## Cd3Mg3S2Se4 (P3m1)
mBJ results
harmonic mean of the directional hole effective masses: 0.660 mₑ

## RbZn₂Cl₅ (C2)
SOGGA results
remark: doubtful
harmonic mean of the directional hole effective masses: 1.604 mₑ